First-principles data

compound, space group, case, method, result
CaCoSb2, P4/nmm, at a pressure of 6 GPa, r²SCAN+rVV10, net magnetic moment μ 0.21 Bohr magnetons per atom
C18H12N6NiS4, P-1, at 1 GPa, HISS, calculated minimum direct energy gap 2.415 eV
Pd3Ni3Ag2AuIn6, R3, -, r2SCAN, cell volume per atom 18.0 Å³ per atom
SnSi4C, P3m1, "-3% biaxial strain in the (0001) plane, other dimensions held", v2-sregTM, D(E) averaged from about 0.4 eV below to about 0.4 eV above EF 0.245 states/eV per atom